According to HISS+SOC, TiTa₂W₅ (I4/mmm) has a calculated band gap of 0.00 eV. According to DD-r2SCANH, CdI2-type NiO₂ has a calculated band gap of 1.92 eV. According to mBEEF, AuAg (Pmmn) has a calculated band gap of 0.00 eV. According to HSE06, SrLiO₂ (P4/mmm) has a calculated band gap of 0.00 eV. At the r2SCANh level, Sr₂Ca₂AsS₂Cl (Imm2) shows a calculated band gap of 1.97 eV. At the revM11 level, Mg₂CdO₃ (P-3m1) ((10-10) biaxial strain, ε = -1.6%) shows a calculated band gap of 9.58 eV. At the HSE06 level, Er₂O₂S (P-3m1) shows a calculated band gap of 3.63 eV. According to HSE06, MoNi₆Zn (P4/mmm) has a calculated band gap of 0.00 eV.